Formula, Space group, Theory, Result
tetragonal potassium chromium trifluoride, P4/mmm, r2SCAN+U, theoretical minimum direct band gap 1.76 eV
monoclinic Nb5ZrC5, C2/m, r²SCAN, electric field gradient V_zz at Zr 1.34 ×10²¹ V/m²; (V_xx − V_yy)/V_zz at the Zr site 0.29; magnitude of the Zr quadrupole coupling constant 5.70 MHz; highest pure quadrupole resonance frequency of zirconium 1.68 MHz
orthorhombic La4AsP3, Cmmm, r2SCAN+rVV10, real part ε_1 of the complex permittivity for 633 nm light 8.2; imaginary part of the dielectric function at 633 nm 8.3
Ba2PdPuO6, Fm-3m, r²SCAN, NN Pd–O separation 2.07 Å; NN Pu–O separation 2.13 Å; NN Ba–O separation 2.97 Å
BaRuIn4, Pmma, r²SCAN, plasma frequency 3.40 eV; Fermi-surface rms average of v_F 4.38 ×10⁵ m/s; ρλ 20.5 ×10⁻¹⁶ Ω m²; plasma frequency along the direction where it is lowest 2.64 eV; ħω_p (max) 4.28 eV; product of bulk resistivity and mean free path (ρ_0λ) along the optimal axis 13.7 ×10⁻¹⁶ Ω m²
rhombohedral UKS2, R-3m, r2SCAN+rVV10, saturation magnetisation μ_0M_s 0.33 T; Fermi-level spin polarization 100 %
cubic Cu3AsO4, P-43m, r²SCAN, DOS at the Fermi level 0.27 per eV per atom
triclinic WCrCa2O6, P-1, r2SCAN+U, ΔH_f -2.8 eV atom⁻¹